Calculated properties

With transition-state theory on RPBE//r2SCAN+rVV10, we obtain for the reaction O-AlEt2* + H2O2 → O-AlEt(OOH)* + C2H6 (co-reactant's ligand exchange; following O-H* + AlEt3 → O-AlEt2* + C2H6; the grafted Al is bonded to one O and one OH of the surface) on SiO2(101) (α-cristobalite, 4.9 single silanols/nm²) (cell area 1.63 nm²) (remark: r2SCAN+rVV10 missed its lab check on barriers) a log10 of the barrier-crossing rate in s⁻¹ per vacant site from the gas phase at 100 °C and 1 Torr of -3.1, a log10 of the barrier-crossing rate in s⁻¹ per vacant site from the gas phase at 200 °C and 1 Torr of -2.4, a log10 of the barrier-crossing rate in s⁻¹ per vacant site from the gas phase at 300 °C and 1 Torr of -1.9, a log10 of the barrier-crossing rate in s⁻¹ per vacant site from the gas phase at 400 °C and 1 Torr of -1.6, a common logarithm of the rate coefficient in s⁻¹ for reaction from the adsorbed state at T = 100 °C of 3.3 and a common logarithm of the rate coefficient in s⁻¹ for reaction from the adsorbed state at T = 200 °C of 5.3. With r2SCAN, we obtain for interstitial P in Ni3Si (Pm-3m) (another low site, P next to 8 Ni and 2 Si, host Ni displaced off the lattice sites, 1.01 Å from the nearest ideal Ni site) a partial charge on phosphorus from Bader analysis of -0.70 e and a volume of the P atom's Bader basin of 12.3 Å^3. Calculations on the reaction 1/2 Br2(g) → Br(surface) on Br/InP(110) with 8.2 Br atoms nm⁻² adsorbed on the originally clean surface (1.47 nm² supercell) with RPBE//r2SCAN+rVV10 (remark: r2SCAN+rVV10 missed its lab check on metals; a rebuilt layer, which a real surface needn't reach) yield an avg. reaction energy, zero to current coverage of -1.03 eV and an interval-averaged reaction energy (coverage from 5.4/nm² to the current coverage) of -0.63 eV. Calculations on the aqueous oxidation of the Si-Si bond of SiF3-SiH2BH3⁻ (a cluster model of boron-doped silicon) by HO2⁻ (explicit solvation by 3 extra waters, 1 molar etchant, oxidation in more than one elementary step) with B3LYP-D4/C-PCM (remark: this method missed its lab check; continuum solvation is poor at so high a charge) yield a Gibbs free energy at 25 °C of the upper point relative to the lower point (points taken from the ωB97M-V barrier) of 18.3 kJ mol⁻¹. With harmonic transition-state theory on RPBE//rev-vdW-DF2, we obtain for the reaction SiHCl3* → SiHCl2* + Cl* on Si-terminated C54-TiSi2(111) precovered with 5.9 I per nm² (1.36 nm² cell) (remark: the layer has a lower arrangement that the search missed; the surface itself rearranges; only an estimate, as no saddle converged; the reactant is unbound in this method, so this means little) a log10(kf/s⁻¹) at 200 °C of -16.7, a log10(kf/s⁻¹) at 300 °C of -11.8 and a log10(kf/s⁻¹) at 400 °C of -8.4. Calculations on an O atom (in H2O; bonded to 2 H, and to Al of the surface; donating 2 H bonds to O) of reacted OH (turned into H2O (with H from the slab, on Al)) on a-Al2O3 (7.2 OH/nm²) (surface coverage 0.90 nm⁻²) with r2SCAN ΔSCF on r2SCAN+rVV10 geometries (remark: not checked against measurements; one small patch, and a learned potential made the glass; the surface is metastable, as it has a lower form; other products may be lower) yield an O 1s chemical shift referenced to the oxygen atom bonded to 2 H in the free H2O molecule of -1.87 eV, an O 1s CLS in the initial-state approximation, relative to O bonded to 2 H in an isolated H2O molecule of 0.33 eV and a final-state term of ΔBE(O 1s) vs. gas-phase H2O (reference O bonded to 2 H) of -2.20 eV. Calculations on O vacancy in the vicinity of the a-SiO2/a-Al2O3 interface (1.2 Å into the amorphous Al2O3 from interface 2, total charge +1, reaction: H in the O vacancy → the vacancy + H on a nearby anion) with r2SCAN (remark: one path at one site in one model; may include a change elsewhere in the stack; more than one step, with one saddle converged; only H's modes are counted; not checked against measurements) yield a zero-point energy of the transition state minus that of the reactant state, with hydrogen of -0.078 eV, a zero-point energy of the transition state minus that of the reactant state, with deuterium of -0.055 eV, a zero-point contribution to the barrier of the back reaction with hydrogen of -0.144 eV, a zero-point vibrational energy correction to the reverse activation barrier, deuterium isotope of -0.102 eV, a zero-point energy contribution to ΔE of reaction, with hydrogen of 0.067 eV and a ZPE correction to ΔE_rxn with D in place of H of 0.047 eV. With spin-polarized r2SCAN+rVV10 on geometries relaxed without spin, we obtain for a ferroelectric Pca2_1 Hf0.5Zr0.5O2(001) film sandwiched between O-terminated RuO2(100) electrodes under short-circuit conditions (8 cation planes thick, ordered alloy, rutile RuO2 strained to fit the film, abrupt single-domain model, polarization counted from cubic fluorite, with 1/2 O removed for each outermost cation at its top interface, polarized toward the top interface, polarity named as it started) (remark: not checked against measurements; the film didn't stay uniform, so its phase and any polarization are only the starting ones; the relaxation didn't fully converge; an electrode reconstructed; an energy is sensitive to spin; the reference film became distorted at an interface; includes any change in the interface's reconstruction) an energy relative to the stoichiometric interface (O2 reference at 0 K, uncorrected) of 3.42 eV per O removed. Calculations on the reaction Li* + F* + N2H4(g) → Li vacancy + LiF(N2H4)(g) at a top Li atom (originally bonded to 5 F) on LiF(100) (1.18 nm² cell) with RPBE//r2SCAN+rVV10 (remark: not checked against measurements) yield an overall reaction energy per removed atom of 2.39 eV. With r2SCAN+rVV10, we obtain for zinc blende AlN with Ca on 12.5% of the cation sites and Sn on 12.5% of the cation sites (stress-free, one quasi-random Al36Ca6Sn6N48 cell) an average AIM (Bader) charge of Al of 2.48 e, an average AIM (Bader) charge of Sn of 1.96 e, an average AIM (Bader) charge of Ca of 1.43 e and an average AIM (Bader) charge of N of -2.29 e. Calculations on the reaction of the F⁻ anion with SiF3–NHSi(CH3)3 (model compound for SiCN) that cleaves the Si–N linkage in water (3 additional explicit H₂O, etchant at 1 mol L⁻¹, associative reaction path) with PBE0-D3(BJ)/SMD//B3LYP-D4 (remark: this method missed its lab check; the change with temperature is unreliable; ωB97M-V's Si-N barriers are far below those from measured etch rates) yield a log10 of the per-bond transition state theory rate in s⁻¹ at 80 °C in 1 M etchant of 6.1. Calculations on the reaction SiH2I2* → SiHI2* + H* on Co/Si-terminated CoSi(100) precovered with 13.7 Si per nm² (1.17 nm² cell) with rev-vdW-DF2 (remark: this method missed its lab check on clean surfaces' barriers; it binds differently on the clean surface; the clean surface's value is doubtful) yield a TS energy shift, covered minus clean surface, gas-referenced of 1.61 eV. With PBEsol, we obtain for the band of the C-C stretch of CH3 bonded to C (mixed with the rock of CH3 bonded to C; O-C stretch of CH bonded to two C and O; the lower in wavenumber of 2 such; one mode per cell) at the reacting site after the step AlMe2(OiPr) → AlMe(OiPr)* + Me* on bare Mo(110) (1.1 nm² cell) (remark: the product may have lower forms) an average length of the stretching bonds of 1.508 angstrom. Calculations on ZrO2, tetragonal, S.G. P42/nmc, cation sites 6.25% Mg and 6.25% W (zero external stress, random alloy modelled by one Zr28Mg2W2O64 SQS) with r2SCAN+rVV10 (remark: not checked against measurements; the tetragonal cell is distorted, and is tetragonal only on average) yield an average ion-clamped dielectric constant ε∞ of 5.03. Calculations on aqueous-phase scission of the silicon–germanium bond in SiF3-Ge(GeH3)3 (a molecular model for SiGe) by HF (3 additional explicit H₂O, etchant at 1 mol L⁻¹, associative reaction path) with PBE0-D3(BJ)/SMD//B3LYP-D4 (remark: this method missed its lab check; in ωB97M-V/SMD it lies below a neighboring minimum, so is no barrier from that side) yield a relative Gibbs energy of TS1 (Si-F bond forming and H transfer, 25 °C, separated reactants taken as zero) of 33.6 kJ mol⁻¹. With LAK on r2SCAN geometries, we obtain for an O atom (bonded to 4 Zn; 2.77 Å from the defect) at an O vacancy holding one H (charge -1; as H on metal; the missing O was bonded to 1 Ga and 3 Zn; nearest metals Ga at 1.7 Å, Zn at 1.9 Å, Zn at 2.1 Å, Zn at 2.3 Å and Ga at 3.5 Å) in amorphous GaZnO_x (Ga/Zn = 1/2) (remark: such values missed their lab check; a learned potential made the glass; metals trap two of the electrons, and in HSE06 such forms are almost never as stable as charge +1; the sign means little, as η is near 1) a ¹⁷O quadrupolar coupling constant C_Q of 2.70 MHz. With rev-vdW-DF2, we obtain for CH3N(CH)CH3 adsorbed on Al-terminated D023-ZrAl3(110) a d_min(C–Al), adsorbate C to surface Al of 1.97 angstrom, a d_min(C–Zr), adsorbate C to surface Zr of 2.59 angstrom, a d_min(N–Al), adsorbate N to surface Al of 1.97 angstrom and a max. C-N bond length (adsorbate) of 1.52 angstrom. Calculations on the Sc_Ga–Vac_Ga complex in alpha-gallium nitride (most stable configuration of each charge state) with DD-r2SCAN (remark: not checked against measurements) yield a trace of the relaxation volume tensor for q = -1, EF at the VBM of 8.2 Å^3, an Ω_rel for q = -1 with EF at the conduction-band minimum of 2.1 Å^3, a ∂E^f/∂ε_biax, (001) plane, tensile ε > 0, q = -1, EF = VBM of -205 meV/%, a lowest slope of formation energy vs. tensile strain among defect orientations, uniaxial stress along [100], charge -1, Fermi level at the valence band maximum of -70 meV/% and a formation energy change per unit tensile strain under [100] uniaxial stress, highest value over orientations, q = -1, EF at the valence band maximum of -67 meV/%. With LAK on r2SCAN geometries, we obtain for a Ga atom (bonded to 4 O; 3.19 Å from the defect) at an O vacancy holding two H (charge 0; as two H on metals; the missing O was bonded to 3 Ga; nearest metals Ga at 1.9 Å, Ga at 2.0 Å, Ga at 2.1 Å, Ga at 3.7 Å and Ga at 3.9 Å) in amorphous InGaO_x (In/Ga = 1/5) (remark: such values missed their lab check; a learned potential made the glass) a ⁷¹Ga quadrupole coupling C_Q (eQV_zz/h) of 9.5 MHz. Calculations on H_i near the interfaces of the ZrO2/SiO2/Si(001) stack (1.6 Å inside the amorphous ZrO2 layer from interface 3 (second SiO2/ZrO2 boundary), coordinated by 1 O when q = +1 and by 2 Zr when q = -1) with HISS (remark: one site in one model; its depth differs with its charge; the same calculation in HSE06 missed its lab check) yield a +1/-1 CTL with respect to the VBM of Si of 0.88 eV. With rev-vdW-DF2, we obtain for atomic Cl coadsorbed with 9.8 preadsorbed O atoms per nm² on Ru(0001) (supercell area of 1.02 nm²) a q_ads (Bader) of -0.39 e, an adsorption-induced work function change of -0.13 eV and a maximum harmonic vibrational wavenumber of the adsorbate of 253 cm^-1. With G0W0@ωB97X-D3(BJ)//ωB97X-D3(BJ), we obtain for gaseous LaCl2(NMe2) (name: dichloro(dimethylamido)lanthanum) (remark: not checked against measurements) a binding energy of occupied level 19 counted down from the HOMO, degenerate levels counted once of 27.9 eV. Calculations on dissolved Nb in ScAl (Pm-3m) (rich limits set by the pure elements or spontaneous vacancies, ignoring other compounds) with PBEsol on r2SCAN geometries (remark: the same calculation in r2SCAN missed its lab check; this route is in doubt) yield an equilibrium activation energy for diffusion by the Sc vacancy mechanism, relative to its most stable site (Sc-rich limit) of 4.60 eV, an equilibrium activation energy for diffusion by the Al vacancy mechanism, relative to its most stable site (Sc-rich limit) of 3.48 eV, an equilibrium activation energy for diffusion by the Sc vacancy mechanism, relative to its most stable site (Al-rich limit) of 2.03 eV and an equilibrium activation energy for diffusion by the Al vacancy mechanism, relative to its most stable site (Al-rich limit) of 4.64 eV. With r2SCAN+rVV10, we obtain for the etch step *AlF2 + *N + HF(g) + H2O(g) → *AlF2-F + *N-H + H2O(g) (HF splitting its H-F bond over AlF2 and N, with H2O as the proton's relay) on AlN(0001), with three F for every four top Al atoms (cell area 1.00 nm²) (remark: one edge is a state of the slab's back; the polar slab has an unscreened field) a vacuum-aligned HOMO level of the starting slab of -8.38 eV and an E_LUMO − E_vac of the slab before reaction of -4.91 eV.